DFT (LDA) run on P42/nmc tetragonal Hf0.5Zr0.5O2, Ba on 3.12% of cation sites, compensating O vacancies on 1.56% of O sites, on a (111) polar-phase template at +3% epitaxial strain, in its own energetically favored orientation, one Zr16Hf15BaO63 quasirandom configuration (remark: not checked against measurements; the tetragonal cell is distorted, and is tetragonal only on average) finished: shortest lattice parameter of the pseudocubic cell = 5.110 Å, bpc (apc ≤ bpc ≤ cpc) = 5.121 Å, long-axis lattice parameter of the pseudocubic cell = 5.144 Å
r2SCAN+rVV10//rev-vdW-DF2 run on an adlayer of Me-amd on Al-terminated θ-CuAl2(001), 1.46 nm² cell, Me-amd: N,N'-dimethylacetamidinate (remark: not checked against measurements) finished: mean formation energy per adsorbate at 0.7 per nm², referenced to CH4(g), NH3(g) and H2(g) = 2.89 eV, mean formation energy per adsorbate at 1.4 per nm², referenced to CH4(g), NH3(g) and H2(g) = 2.90 eV, mean formation energy per adsorbate at 2.1 per nm², referenced to CH4(g), NH3(g) and H2(g) = 2.94 eV, mean formation energy per adsorbate at 2.7 per nm², referenced to CH4(g), NH3(g) and H2(g) = 3.08 eV, mean formation energy per adsorbate at 3.4 per nm², referenced to CH4(g), NH3(g) and H2(g) = 3.27 eV